Calculated properties

Y3SiC (Pm-3m); AM05; volume 21.4 Å³ per atom
MnFe2Ni (I4/mmm), (001)-plane biaxial strain: -1%; HSE12s (remark: doubtful: it relaxed to a cell whose proportions differ from the given one's by over 8%); calculated band gap 0.00 eV
SrAu2Zn2 (I4/mmm); r2SCAN (remark: doubtful); Drude plasma energy (along c) 5.027 eV
Ba2AlTaO6 (Fm-3m); SevenNet-l3i5 (machine-learned potential); lowest optical phonon at the zone centre (negative if imaginary) 131.9 cm⁻¹